Calculated properties

[PBEsol+DMFT] Ge2HoNi2 in I4/mmm (remark: not the ground state): max. long-lived d moment (PM state) = 0.087 μB, maximum equal-time d-shell moment = 0.990 μB, quasiparticle mass enhancement 1/Z = 1.227
[PBEsol+DMFT] CoSI in C2/m: max. long-lived d moment (PM state) = 0.066 μB, maximum equal-time d-shell moment = 1.327 μB
[PBEsol+DMFT] NbRh5, (100) thin film, around 8 angstroms thick, outermost niobium swapped out for hafnium: max. long-lived d moment (PM state) = 0.216 μB, maximum equal-time d-shell moment = 1.689 μB, quasiparticle mass enhancement 1/Z = 1.241
[PBEsol+DMFT] O6PbRu2 in P-31m, (11-20)-oriented surface, 10.5 Å thick film: max. long-lived d moment (PM state) = 0.746 μB, maximum equal-time d-shell moment = 1.756 μB, quasiparticle mass enhancement 1/Z = 1.676
[PBEsol+DMFT] AlCuMnPt, (110) thin film, around 11 angstroms thick, outermost aluminum swapped out for gallium: max. long-lived d moment (PM state) = 3.898 μB, maximum equal-time d-shell moment = 3.985 μB
[PBEsol+DMFT] CN3Nb2V2 in P3m1, (11-20)-oriented surface, 5.8 Å thick film: max. long-lived d moment (PM state) = 1.552 μB, maximum equal-time d-shell moment = 2.262 μB
[PBEsol+DMFT] GeMn3Ta2 in R-3m, Mo substitutional on Ta (Mo_Ta), 1-in-8 replacement: max. long-lived d moment (PM state) = 1.236 μB, maximum equal-time d-shell moment = 2.307 μB
[PBEsol+DMFT] CoH3Lu in Cmcm, (100)-oriented surface, 3.5 Å thick film: max. long-lived d moment (PM state) = 0.831 μB, maximum equal-time d-shell moment = 1.435 μB
[PBEsol+DMFT] Al5Mn2Y in I4/mmm, neutral Mn vacancy defect (Vac_Mn), calculated in a cell of 32 atoms: max. long-lived d moment (PM state) = 2.848 μB, maximum equal-time d-shell moment = 3.166 μB
[PBEsol+DMFT] AlMn2Si in I4/mmm, (100)-oriented surface, 7.5 Å thick film: max. long-lived d moment (PM state) = 3.082 μB, maximum equal-time d-shell moment = 3.317 μB
[PBEsol+DMFT] CoFe in P-6m2, neutral Co vacancy defect (Vac_Co), calculated in a cell of 36 atoms: max. long-lived d moment (PM state) = 1.827 μB, maximum equal-time d-shell moment = 2.406 μB
[PBEsol+DMFT] Cr2La3N6 in I4/mmm: max. long-lived d moment (PM state) = 0.638 μB, maximum equal-time d-shell moment = 1.932 μB, quasiparticle mass enhancement 1/Z = 1.488
[PBEsol+DMFT] CCr2Pd2, (10-11) thin film, approximately 7 Å thick, indexed in the ordered unit cell, with Mn on the outermost Cr sites: max. long-lived d moment (PM state) = 3.097 μB, maximum equal-time d-shell moment = 3.366 μB
[PBEsol+DMFT] FeGaMn2N in P4/mmm, vanadium substitutional on Mn, 1-in-12 replacement: max. long-lived d moment (PM state) = 1.419 μB, maximum equal-time d-shell moment = 2.375 μB
[PBEsol+DMFT] CuTiO3 in P-1, N substituting for O (site 3 of 3), 1 in 18: max. long-lived d moment (PM state) = 0.846 μB, maximum equal-time d-shell moment = 0.945 μB
[PBEsol+DMFT] CuF6K2Na in Fm-3m, Hg substitutional on Cu (Hg_Cu), 1-in-4 replacement: max. long-lived d moment (PM state) = 1.794 μB, maximum equal-time d-shell moment = 1.842 μB
[PBEsol+DMFT] NiYZn3 in P2_1/m, (010)-oriented surface, 4.0 Å thick film: max. long-lived d moment (PM state) = 0.043 μB, maximum equal-time d-shell moment = 0.929 μB, quasiparticle mass enhancement 1/Z = 1.069
[PBEsol+DMFT] V4AlSe8 in F-43m, neutral B interstitial, 26-atom cell: max. long-lived d moment (PM state) = 1.323 μB, maximum equal-time d-shell moment = 2.214 μB
[PBEsol+DMFT] AlCo2Fe in Fm-3m, vanadium substitutional on Al, x_V = 12.5%: max. long-lived d moment (PM state) = 2.538 μB, maximum equal-time d-shell moment = 2.750 μB
[PBEsol+DMFT] BCo4La in P6/mmm: max. long-lived d moment (PM state) = 1.266 μB, maximum equal-time d-shell moment = 1.747 μB
[PBEsol+DMFT] CoFe4MnNi2 in P2/m, neutral Mn on the Co site (Mn_Co), calculated in a cell of 32 atoms: max. long-lived d moment (PM state) = 1.629 μB, maximum equal-time d-shell moment = 2.584 μB
[PBEsol+DMFT] rhombohedral barium bismuth oxide, Cu substitutional on Bi (Cu_Bi) (site 2 of 2), 1-in-6 replacement: max. long-lived d moment (PM state) = 0.662 μB, maximum equal-time d-shell moment = 0.956 μB
[PBEsol+DMFT] Cr2Ag2SbS6 in C2/m, Mn substituting for Cr, 1 in 6: max. long-lived d moment (PM state) = 3.997 μB, maximum equal-time d-shell moment = 4.112 μB
[PBEsol+DMFT] Fe5B2Si in Fmmm, Pb substituting for Fe (4-fold site), 1 in 20: max. long-lived d moment (PM state) = 1.131 μB, maximum equal-time d-shell moment = 2.001 μB